Simulation summary

## Ca2TaPt3Si4 in P-4m2, neutral Ta vacancy, 40-atom cell
r2SCAN+rVV10+SOC results
N(E) within ~0.4 eV of EF: 0.407 states/eV per atom

## Zr₂Nb₂CN in #99, Hf substituting for Zr (next to 1 N), 12.5% Hf-doped
MS-B86bl results
N(E) within ~0.4 eV of EF: 0.665 states/eV per atom

## HfNb₂Mo₃N₆ in #149, Ta substituting for Nb (site 2 of 2), 1 of 6 replaced
LAK results
N(E) within ~0.4 eV of EF: 0.359 states/eV per atom

## Ca₂Pd₄ZnGe₃ in #115, Ag substituting for Pd (site 1 of 3), 1 of 16 replaced
rev-vdW-DF2 results
N(E) within ~0.4 eV of EF: 0.502 states/eV per atom

## AuSn₂Sb in #160, neutral Au monovacancy, supercell of 28 atoms
HSE06 results
N(E) within ~0.4 eV of EF: 0.424 states/eV per atom

## Hf₂Zr₃BN₄ in #12
PBEsol results
N(E) within ~0.4 eV of EF: 0.266 states/eV per atom
enthalpy of mixing ΔH_mix from the I4/m end members Hf₅BN₄ and Zr₅BN₄: -0.213 meV/atom

## Ti₁₂NiAl₃ in #123, Ge substituting for Al (site 2 of 2), 1 of 6 replaced
HSE06 results
N(E) within ~0.4 eV of EF: 0.833 states/eV per atom

## Y₂Hf₄C₃N₃ in #10
rMS-RPBEl results
N(E) within ~0.4 eV of EF: 0.158 states/eV per atom

## SrTi₄O₈ in #166, Y substituting for Sr, 1 of 4 replaced
PBEsol results
N(E) within ~0.4 eV of EF: 0.526 states/eV per atom

## HfMoFe₄ in #216, Sc substituting for Hf, 1 of 4 replaced
HISS results
N(E) within ~0.4 eV of EF: 0.270 states/eV per atom
spin polarization ratio near the Fermi energy: 66.20 %
maximum local spin moment: 3.028 μB

## SmCoSi3 in Fmm2, Sr substituting for Sm, 1 in 6
PBEsol results
N(E) within ~0.4 eV of EF: 1.368 states/eV per atom
spin polarization ratio near the Fermi energy: 15.38 %
M_tot per cell: 5.441 μB
maximum local spin moment: 5.420 μB

## Ti₄ZnN₂ in #63, neutral Ti monovacancy (4-fold site), supercell of 42 atoms
r²SCAN results
N(E) within ~0.4 eV of EF: 0.490 states/eV per atom